DFT results

formula  symmetry  case  method  result
Sb4SeTe5  C2/m  sheet, 1 layer  r2SCAN+D3(BJ)  ΔHf -0.1 eV/atom
Sn3V2O8  C2  nanosheet, 1 layer thick  rev-vdW-DF2  ΔHf -2.0 eV/atom
TaNbAsP  Imm2  (010) surface, 10.3 Å film  PBE  average DOS within approximately ±0.2 eV of the Fermi level 0.565 states/eV per atom
Li2In2SeS3  C2  neutral Se_S (site 2 of 2), 48-atom simulation cell, with respect to the elemental phases  PBEsol  energy of formation 0.2 eV